TaRhAu₂ in P4/mmm | HSE | density of states within about 0.2 eV of the Fermi level: 0.847 states/eV per atom | mean Fermi velocity: 3.421 10⁵ m/s
RuCuAl₂ in Cm, in the NiCuAl₂ lattice | GGA-PBEsol | density of states within about 0.2 eV of the Fermi level: 0.383 states/eV per atom | mean Fermi velocity: 4.299 10⁵ m/s | Drude plasma energy (mean over directions): 4.358 eV | resistivity times mean free path, ρλ (mean over directions): 14.77 10⁻¹⁶ Ω m²
VNi2Si2 in I4/mmm | WC | density of states within about 0.2 eV of the Fermi level: 0.546 states/eV per atom | spin polarisation near the Fermi level: -15.37 % | largest spin moment on one atom: 0.750 μB
Co3RuGeSi3 in R3 | PBEsol+SOC | density of states within about 0.2 eV of the Fermi level: 0.583 states/eV per atom | largest spin moment on one atom: 0.284 μB | largest orbital moment on one atom, in size: 0.012 μB
SrMgTaPt₂ in I4̄m2 | GGA-PBEsol | density of states within about 0.2 eV of the Fermi level: 1.012 states/eV per atom | shear modulus (Hill average): 25.29 GPa | Young's modulus (Hill average): 70.42 GPa | elastic constant C11: 122.9 GPa | elastic constant C12: 98.67 GPa | elastic constant C13: 98.36 GPa
MgNi2Al in P4/mmm, +1.5% uniaxial strain along [110] | HSE12s | density of states within about 0.2 eV of the Fermi level: 0.390 states/eV per atom | mean Fermi velocity: 6.754 10⁵ m/s | energy relative to the unstrained cell: 1.604 meV/atom | uniaxial stress, positive in tension: 2.640 GPa
C49 TiSi₂ in Cmcm, ε_[001] = +4.5%, uniaxial | WC | density of states within about 0.2 eV of the Fermi level: 0.288 states/eV per atom
Pd₂In in R3m | r²SCAN | density of states within about 0.2 eV of the Fermi level: 0.463 states/eV per atom | Drude plasma energy (mean over directions): 6.128 eV | Drude plasma energy (in the basal plane): 6.179 eV | Drude plasma energy (along c): 6.025 eV | resistivity times mean free path, ρλ (mean over directions): 10.37 10⁻¹⁶ Ω m² | resistivity times mean free path, ρλ (in the basal plane): 9.680 10⁻¹⁶ Ω m²